First-principles data

crystal	symmetry	method	remark	energy of mixing ΔE_mix (reference states: Zr2S and Hf2S, both in space group P-3m1) [meV/atom]
ordered Hf1.5Zr0.5S	P-3m1	LDA	doubtful: it includes the strain energy of another functional's geometry	6.146